Task: estimate the HSE06 on r2SCAN geometries result for a Zn atom (bonded to 4 O at 1.92 to 2.07 Å) in amorphous In-Ga-Zn oxide (In:Ga:Zn = 2:2:1) (defect-free, quenched sample 1) (remark: such values missed their lab check; a learned potential made the glass).
Answer: quadrupole coupling C_Q of ⁶⁷Zn 18.9 MHz

Q: What does rev-vdW-DF2 give for SiClCH3 adsorbed on the Ru(0001) surface?
A: The shortest bond from adsorbate Si to surface Ru is 2.36 Å, the shortest bond from adsorbate Cl to surface Ru is 2.49 Å, the C-H bond length within the adsorbate is 1.10 Å, the C-Si bond length within the adsorbate is 1.88 Å and the Si-Cl bond length within the adsorbate is 2.28 Å.

Task: estimate the rev-vdW-DF2 result for CH3O(ads) on Al3Sc(111) with Al/Sc termination (remark: this method missed its lab check).
Answer: formation energy (against CH4(g), H2O(g) and H2(g)) -0.58 eV

Q: What does r2SCAN-D4//ωB97X-D3(BJ) give for the reactant complex of the gas-phase reaction HfCpCl3 + Si(NH2)4 → Hf(NHSi(NH2)3)Cl3 + CpH (singlet; second reactant: a molecular model of an amino group; surface modeled: silicon nitride) (remark: not checked against measurements)?
A: The enthalpy at 298 K relative to the separated reactants is -115.8 kJ/mol.

Task: estimate the HSE06 result for Heusler LiAg2In (space group Fm-3m) (remark: not checked against measurements).
Answer: Fermi surface area summed over both spins 32.2 Å⁻², mean Fermi velocity 14.7 ×10⁵ m/s and density of states at the Fermi level 0.246 states/(eV atom)

Task: estimate the transition-state theory on rev-vdW-DF2//r2SCAN+rVV10 result for the reaction Te (adatom) + As (top layer) → Te (top layer) + As (adatom) (an adatom's exchange into the top layer) on AlAs(110) surface without adsorbates (1.36 nm² cell) (remark: not checked against measurements; a spin crossing wasn't calculated; its electronic state is in doubt).
Answer: log10 of the rate constant of crossing the barrier in s⁻¹ (400 °C) 3.6, log10 of the rate constant of crossing the barrier in s⁻¹ (550 °C) 5.3 and log10 of the rate constant of crossing the barrier in s⁻¹ (700 °C) 6.4

Q: What does optB88-vdW//rev-vdW-DF2 give for *SiI3N(C(CH3)(NCH3))(CH3) → *Me-amd + *SiI3 on CoSi2(111) (Si-term.) (Me-amd: N,N'-dimethylacetamidinate) (remark: the same calculation in rev-vdW-DF2 missed its lab check; only an estimate, as no saddle converged)?
A: The energy of the transition state relative to the gas-phase reactant is -0.30 eV.

Task: estimate the r²SCAN result for ruthenium aluminide (space group Pm-3m) (in shear on (123) along [-1-11], other stresses relaxed).
Answer: volume change (at 1.4% shear strain) 0.0 %, volume change (at 3.5% shear strain) 0.1 %, volume change (at 7% shear strain) 0.2 %, volume change (at 10.5% shear strain) 0.5 %, volume change (at 14% shear strain) 0.8 % and volume change (at 17.5% shear strain) 1.2 %

Q: What does r2SCAN-D4//ωB97X-D3(BJ) give for the gas-phase reaction of TiCl4 with (CH3)3CNH2 to form Ti((CH3)3CNH)Cl3 by proton transfer and HCl elimination (remark: the same calculation in ωB97M-V missed its lab check on activation energies)?
A: The activation enthalpy at 298 K (from separated reactants, singlet path) is 43.0 kJ/mol.

Task: estimate the HISS + transition-state theory with r2SCAN prefactors result for missing oxygen atom in the amorphous Ga2O3 network (180-atom sample no. 1) (remark: a learned potential made the glass; not checked against measurements; the highest saddle's energy is only estimated).
Answer: log10 of the defect's diffusivity in cm²/s (at 100 °C, Fermi level at the conduction band minimum, with trapping at charge 0) -44.0, log10 of the defect's diffusivity in cm²/s (at 200 °C, Fermi level at the conduction band minimum, with trapping at charge 0) -34.7, log10 of the defect's diffusivity in cm²/s (at 300 °C, Fermi level at the conduction band minimum, with trapping at charge 0) -28.7 and log10 of the defect's diffusivity in cm²/s (at 400 °C, Fermi level at the conduction band minimum, with trapping at charge 0) -24.4

Task: estimate the HSE06 ΔSCF result for a Zr atom (bonded to 7 O at 2.04 to 2.79 Å; 3.7 Å into the amorphous Hf0.5Zr0.5O2 from the interface) in a stack of amorphous Hf0.5Zr0.5O2 on amorphous SiO2 (remark: atoms' shifts narrowly missed their lab check; one small model of the interface).
Answer: core-level Zr 3d binding-energy shift (relative to the mean line inside the amorphous Hf0.5Zr0.5O2) 0.40 eV

Q: What does ωB97M-V//ωB97X-D3(BJ) give for gaseous NbO2Br (name: bromodioxoniobium)?
A: The Nb 4d share of the extra electron's orbital in the relaxed anion is 56 %, the Nb 5s share of the extra electron's orbital in the relaxed anion is 28 %, the O 2p share of the extra electron's orbital in the relaxed anion is 10 %, the share of the extra electron's orbital in the relaxed anion that lies outside the free atoms' occupied shells is 6 % and the root-mean-square radius of the extra electron's orbital in the relaxed anion is 1.6 Å.

Task: estimate the r2SCAN+rVV10 result for the reaction O-H* + Si2H6 → O-SiH3* + SiH4 (first ligand exchange) on amorphous SiO2 with 4.1 OH per nm² (1.45 nm² cell) (remark: this method missed its lab check on barriers; one patch of a glass that a learned potential made).
Answer: activation barrier (from the adsorbed state) 1.84 eV, transition-state energy (relative to the separated reactants) 1.33 eV, reverse barrier (from the adsorbed products) 2.71 eV and overall barrier (largest rise from any state to a later one, desorption included) 1.84 eV

Q: What does HSE06 + one-dimensional multiphonon theory give for an Y substitutional on Si (Y_Si) in β-silicon nitride (net spin 1 μB at charge -2 and 0 μB at charge -3, in a metastable form at charge -2) (remark: one charge is never the lowest (negative U); the repulsion is overstated; such values missed their lab check badly, and real capture can be far faster)?
A: The direct multiphonon capture cross-section at 300 K (electron capture at charge -2) is 1.5e-22 cm², the direct multiphonon capture cross-section at 450 K (electron capture at charge -2) is 4.9e-21 cm², the direct multiphonon capture coefficient at 300 K (electron capture at charge -2) is 2e-15 cm³/s and the activation energy of the capture cross-section near 300 K (electron capture at charge -2) is 0.25 eV.

Q: What does PBEsol ΔSCF on r2SCAN+rVV10 geometries give for a B atom (bonded to 3 Cl, and to Si of the surface) of intact adsorbed BCl3 on bare NiSi(010), in the setting Pnma, whose b is the shortest axis (coverage 0.89 per nm²) (remark: not checked against measurements; the thin slab distorts; the surface is metastable, as it has a lower form; at best metastable, as a reacted form is lower)?
A: The core-level B 1s binding-energy shift (relative to B bonded to 3 Cl in gaseous BCl3, after adding the adsorbate-free surface's work function) is -3.76 eV.

Q: What does r2SCAN ΔSCF give for an O atom (neighbours Ga at 1.84 Å (which has 4 O), Ga at 1.90 Å (5 O), Ga at 1.91 Å (3 O); 2.96 Å from the defect) at an O vacancy (charge 0; the missing O was bonded to 1 In and 2 Ga; nearest metals Ga at 1.3 Å, Ga at 1.7 Å, In at 2.5 Å, Ga at 3.1 Å and Ga at 3.4 Å) in amorphous In-Ga-Zn oxide (In:Ga:Zn = 1:4:1) (remark: not checked against measurements; a learned potential made the glass)?
A: The core-level O 1s binding-energy shift (relative to its element's mean in the defect-free film) is 0.28 eV.

Task: estimate the transition-state theory on r2SCAN+rVV10 result for the reaction In (adatom) + Ga (top layer) → In (top layer) + Ga (adatom) (an adatom's exchange into the top layer) on GaAs(110) surface without adsorbates (1.35 nm² cell) (remark: not checked against measurements).
Answer: log10 of the rate constant of crossing the barrier in s⁻¹ (400 °C) 1.8, log10 of the rate constant of crossing the barrier in s⁻¹ (550 °C) 3.8 and log10 of the rate constant of crossing the barrier in s⁻¹ (700 °C) 5.2

Task: estimate the r2SCAN-D4//ωB97X-D3(BJ) result for Cl-atom loss on electron ionization of gaseous WOCl4(C2H4) (products: WOCl3(C2H4)⁺ + Cl + 2 e⁻) (remark: not checked against measurements).
Answer: thermochemical threshold energy at 0 K 10.62 eV

Task: estimate the vdW-DF2 result for adsorption of Ru(acac)3 on bare W(110) (coverage 0.67 per nm², reacted: split into RuC10H14O4 (on W) and C5H7O2 (on W), 2 Ru-O bonds opened) (remark: the same calculation in r2SCAN+rVV10 missed its lab check; other products may be lower).
Answer: reactive adsorption energy from the gas (negative if exothermic) -3.60 eV

Q: What does HSE06-D3(BJ)//r2SCAN+rVV10 give for the reaction B2H6(g) → BH3* + BH3(g) (dissociative adsorption) at two neighbouring top atoms (bare Si and bare Si) on otherwise H-terminated Si(111) (1.15 nm² cell) (remark: r2SCAN+rVV10 missed its lab check on barriers; a lower path may exist; the products lie above the transition state; the saddle covers only part of the step)?
A: The activation barrier (from the adsorbed state) is 0.45 eV, the transition-state energy (relative to the separated reactants) is 0.09 eV and the overall barrier (largest rise from any state to a later one, desorption included) is 1.25 eV.

Q: What does ωB97M-V/SMD//B3LYP-D4 give for the first transition state in the aqueous cleavage of the Si-O bond of SiH3-OH by HF (3 further explicit waters, etchant at 1 mol/L, associative path; at this point: Si-F forms and 2 H transfers)?
A: The Si-O Wiberg bond order (bond to the leaving group) is 0.54, the intrinsic atomic orbital charge on the central Si is 1.04 e, the intrinsic atomic orbital charge on the leaving O is -0.93 e and the Si-F Wiberg bond order (forming bond) is 0.33.

Task: estimate the ωB97M-V//PBE0-D3(BJ) result for the gas-phase reaction Y(tBu)Cl2 → YCl2 + tBu (remark: not checked against measurements).
Answer: bond dissociation enthalpy at 298 K 248.1 kJ/mol, Gibbs energy of reaction at 298 K and 1 bar 195 kJ/mol, Gibbs energy of reaction at 500 K and 1 bar 158 kJ/mol and Gibbs energy of reaction at 700 K and 1 bar 120 kJ/mol

Task: estimate the RPBE ΔSCF on r2SCAN+rVV10 geometries result for a surface Mo atom (bonded to O and 10 Mo, and to C of the adsorbate; 1.1 Å below the adsorbate-free surface's top heavy atom) beside intact adsorbed 3-hexyne on Mo(110)-(2×1) with 0.5 ML of O in threefold hollow sites (coverage 0.89 per nm²) (remark: its lab check passed, but had no case like this; a bond of the surface opens).
Answer: core-level Mo 3d5/2 binding energy (from the Fermi level, calibrated to one measured line) 228.18 eV and core-level Mo 3d5/2 binding-energy shift (relative to the substrate's own line) 0.29 eV

Task: estimate the r²SCAN result for P21/c HfO2 with 3.12% of the cations replaced by Gd and 3.12% by Ta (stress-free, one quasi-random Hf30GdTaO64 cell) (remark: not checked against measurements).
Answer: shortest edge of the pseudocubic cell 5.122 Å, middle edge of the pseudocubic cell 5.190 Å and longest edge of the pseudocubic cell 5.300 Å